Calculated properties

amorphous InGaZnO4 generated with a cooling rate of 270 K/ps, O atom (bonded to 2 Ga and 1 Zn; 2.95 Å from the defect) at an O vacancy holding one H (charge +1; as H on metal; the missing O was bonded to 2 In, 1 Ga and 1 Zn; nearest metals In at 2.0 Å, Zn at 2.2 Å, In at 2.8 Å, Ga at 3.3 Å and Ga at 3.5 Å); r²SCAN (remark: such values missed their lab check; a learned potential made the glass; includes a lasting rearrangement of the glass); C_Q (e²qQ/h) of ¹⁷O: 5.22 MHz; quadrupolar asymmetry parameter ηQ: 0.59
AlH(Me-amd)* decomposition to AlH* and Me-amd* over Al/Co-terminated CoAl(110), Me-amd: N,N'-dimethylacetamidinate; r2SCAN+rVV10//rev-vdW-DF2 (remark: the same calculation in rev-vdW-DF2 missed its lab check; the slab's lower magnetic state isn't used); reaction barrier measured from the adsorbed reactant: 1.43 eV
Cu3Al [Pmmn, orthorhombic], Cl substituting for Cu (Cl_Cu), the 2b Cu site, with the a axis shorter than b; PBEsol + defect scattering theory (remark: not checked against measurements); average residual resistivity per at.% over crystal directions, dilute limit: 15.2 μΩ cm per at.%
hydrogen-passivated Si0.5Ge0.5(100)-2×1 surface (one H on each dimer atom), surface Si atom (bonded to H, Si and Ge, and to C of the adsorbate; 0.1 Å above the adsorbate-free surface's top heavy atom) beside reacted CO (inserted into a surface Ge-Si bond), coverage 0.82 per nm²; r2SCAN ΔSCF on r2SCAN+rVV10 geometries (remark: one random arrangement of the alloy; other products may be lower); Si 2p3/2 BE (vs. E_vac of the adsorbate-free surface, one-point calibration to experiment): 104.21 eV; silicon 2p3/2 core-electron binding energy shift (ΔCEBE) from the same level in the substrate: 0.26 eV; initial-state Si 2p3/2 chemical shift referenced to the substrate signal: -0.10 eV; screening component of the substrate-referenced silicon 2p3/2 binding-energy shift: 0.36 eV
the gas-phase dissociation CuF(OH) → CuF + OH; B2GP-PLYP-D3(BJ)//ωB97X-D3(BJ) (remark: not checked against measurements; the double hybrid and the other functionals disagree); 0 K bond dissociation energy: 2.20 eV
CHCHC_ads → CHC_ads + CH_ads step on the Ru/Si-terminated surface of CsCl-type RuSi(110); optB88-vdW//rev-vdW-DF2 (remark: not checked against measurements); ΔEr (each adsorbed species calculated separately): 1.07 eV
sapphire (Al2O3), Ni substituting for Al (Ni_Al), charge -1, 2 unpaired electrons, no free-carrier scattering, 1e20 defects/cm³; HSE06 (partly with r2SCAN force constants) + T-matrix and Boltzmann transport (remark: the same calculation in r2SCAN missed its lab check on dopants that give free carriers; leaves out scattering by the defect's spin or reorientation); mean rate of pure mass-difference scattering of phonons by defects at 2 THz: 0.11 ns⁻¹; mean rate of pure mass-difference scattering of phonons by defects at 3 THz: 0.71 ns⁻¹; mean rate of pure mass-difference scattering of phonons by defects at 4 THz: 3.2 ns⁻¹; mean rate of pure mass-difference scattering of phonons by defects at 6 THz: 57 ns⁻¹; mean rate of pure mass-difference scattering of phonons by defects at 8 THz: 75 ns⁻¹; mean rate of pure mass-difference scattering of phonons by defects at 12 THz: 34 ns⁻¹
the gas-phase dissociation InClBr2 → InBr2 + Cl; ωB97M-V//ωB97X-D3(BJ) (remark: not checked against measurements); 0 K bond dissociation energy: 3.66 eV
intermediate in the aqueous cleavage of the Si-O bond of Si(OSiH3)F2-OSiH3 (a cluster model of SiO2) by H2O2 (keeping its O-O bond), 3 further explicit waters, etchant at 1 mol/L, associative path; at this point: adduct; B3LYP-D4/C-PCM; distance between the central Si and the leaving O: 1.668 Å
gaseous TeCl(OMe), name: chloro(methoxo)tellurium; binary-encounter-Bethe (BEB) theory on Hartree-Fock orbitals with an ωB97M-V threshold (remark: not checked against measurements); electron-impact total ionization cross section (TICS) at 70 eV: 11.9 Å²; electron-impact total ionization cross section (TICS) at 100 eV: 11.4 Å²; electron-impact total ionization cross section (TICS) at 200 eV: 8.90 Å²; electron-impact total ionization cross section (TICS) at 500 eV: 5.15 Å²; electron-impact total ionization cross section (TICS) at 1000 eV: 3.10 Å²
surface step Si3H8* + Cl* ⟶ SiH3SiH2SiH2* + HCl* on C54-type TiSi2(111) terminated by Si; harmonic transition-state theory on rev-vdW-DF2 (remark: this method missed its lab check on barriers); log10 of the forward rate constant in s⁻¹ at 200 °C, per site at unit coverages: 1.3; log10 of the forward rate constant in s⁻¹ at 300 °C, per site at unit coverages: 3.4; log10 of the forward rate constant in s⁻¹ at 400 °C, per site at unit coverages: 4.9; log10(k_rev/s⁻¹) at 300 °C, per site at unit coverages: 8.0
(110)-oriented silicon with hydrogen surface termination outside the reaction site, band of the rock of GeH3 bonded to Si (mixed with the motion of the slab's own bonds; 2 modes per cell) at the reacting site before the step GeH3* → GeH* + H2(g) (at two bonded surface atoms (Si-GeH3 and Si-H)), 1.3 nm² cell; rev-vdW-DF2; intensity-weighted ⟨ν̃_harm⟩: 465 cm⁻¹
gaseous IrMe2⁺, triplet, cation of: dimethyliridium; B2GP-PLYP-D3(BJ)//ωB97X-D3(BJ) (remark: the singlet is spin-contaminated, so the true gap is probably about twice this); Eel(S = 0) − Eel(S = 1): 0.26 eV
the aqueous equilibrium [Cu(H2O)4]⁺ + C10H12N2O8⁴⁻ ⇌ [Cu(C10H12N2O8)(H2O)]³⁻ + 3 H2O, ligand, in any protonation state: ethylenediaminetetraacetate; r2SCAN-D4/SMD//B3LYP-D4 with no outer waters (remark: the same calculation in ωB97M-V/SMD missed its lab check; the method's mean absolute error on like measurements is 8.8 log units); log10 K_assoc at T = 25 °C: 25.5
HfO2 (amorphous), reaction Hf-O + H2O → Hf-OH + H-O of one molecule with one Hf-O bond, at one 2.21 Å bond picked as typical, with the attacked Hf bonded to 6 O, and the leaving O to 4 Hf at angles of 92°, 97° and 121° to the bond; PBE0-D3(BJ) on r2SCAN+rVV10 geometries (remark: the same calculation in r2SCAN+rVV10 missed its lab check on reaction energies; a learned potential made the glass; other bonds change too; the search is unsure in glasses with a metal); energy change on reaction, starting from the free gas and the gas-free glass (negative when favoured): 1.13 eV
B3 AlAs, Ru substituting for Al (Ru_Al), charge +1, no free-carrier scattering; r2SCAN + T-matrix and Boltzmann transport (remark: this method missed its lab check on dopants that give free carriers; the defect's scattering is probably a little low); κL at room temperature with 1 × 10¹⁷ defects/cm³: 100 W m-1 K-1; κph (T = 300 K, n_def = 1 × 10¹⁸ cm⁻³): 98.4 W m-1 K-1; lattice heat conductivity for 1 × 10¹⁹ defects per cubic centimeter at room temperature: 84.0 W m-1 K-1; phonon thermal conductivity at room temperature and a defect density of 1 × 10²⁰ cm⁻³: 44.9 W m-1 K-1; phonon thermal conductivity at room temperature and a defect density of 1 × 10²¹ cm⁻³: 16.8 W m-1 K-1
Ir [Fm-3m, cubic], (465)-oriented surface, unreconstructed, vicinal to (111); RPBE on rescaled PBEsol geometries (remark: not checked against measurements); specific surface energy: 2.32 J m-2
the reaction MoO2(NH2)Br2* + H* → MoO2(NH2)Br* + HBr* on Mo/N-terminated β-Mo2N(001); rev-vdW-DF2 (remark: this method puts whole depositions too far uphill); ΔEr (each adsorbed species calculated separately): 0.85 eV
low quartz (SiO2), interstitial Pt (Pt_i), charge -1, spin 1/2, about C1 symmetry, nucleus: O with 2 Si at 1.62 to 1.63 Å and 1 Pt at 2.34 Å, 2.34 Å from the atom with the most spin; HSE (remark: this charge is never the stable one); p-projected spin magnetization within the atom's PAW sphere: 0.014 electrons
gaseous WCl5, name: tungsten pentachloride; ωB97M-V//ωB97X-D3(BJ); cation relaxation energy (E_relaxed − E_neutral geometry): -0.16 eV; anion energy change on optimisation from the neutral molecule's geometry: -0.27 eV
rhombohedral LaAlO3 [R-3c, rhombohedral], interstitial Cu (Cu_i), in the lowest form on its migration path; GGA-PBEsol (remark: rough, as the host's stress is far from linear; a rival form or path lies close; not checked against measurements); lowest principal value of the force dipole tensor at defect charge q = +1, Fermi level at the top of the valence band (positive when it dilates the crystal): 12.7 eV; intermediate principal double-force moment of the defect (elastic dipole, positive = expansive), charge +1, Fermi level at the top of the valence band: 16.2 eV; largest principal value of the elastic dipole tensor in charge state +1 with the Fermi level at the VBM (positive for lattice expansion): 26.3 eV
the reaction SiClCH3* → SiCH3* + Cl* on Si-terminated tetragonal WSi2(112); harmonic transition-state theory on RPBE//rev-vdW-DF2; log10 of the rate constant of the forward reaction in s⁻¹ at 200 °C: 9.1; log10 of the rate constant of the forward reaction in s⁻¹ at 300 °C: 9.7; log10 of the rate constant of the forward reaction in s⁻¹ at 400 °C: 10.1; log10(k_rev/s⁻¹) at 300 °C, per site at unit coverages: 6.0
single Au atom on unsupported pristine trigonal-prismatic (1H) monolayer MoS2 at 2% equibiaxial tensile strain; r2SCAN+rVV10 (remark: this method missed its lab check); Eb at the lowest-energy site, relative to the free atom (positive = bound): 1.05 eV; transition-state energy relative to the isolated atom, for passage through the sheet: 3.46 eV; energy of the Au atom at its global minimum site, bulk Au as reference: 2.76 eV; relative energy of the pass-through transition state (zero: Au atom in its bulk): 7.27 eV
electron-impact ion-pair formation from gas-phase Ir(OAc)3 yielding Ir(OAc)2⁺ and OAc⁻; B2GP-PLYP-D3(BJ)//ωB97X-D3(BJ) (remark: not checked against measurements); thermochemical threshold at 0 K: 8.20 eV